{"compound": "AlSiCN", "space_group": "P3m1", "system": "biaxially strained by -3% in the (11-20) plane", "method": "hybrid DFT (HSE06)", "calculated smallest direct gap [eV]": 5.622}
{"compound": "KNO3-III", "system": "biaxially strained by +1% in the (10-10) plane", "method": "HSE06@PBE", "calculated smallest direct gap [eV]": 5.161}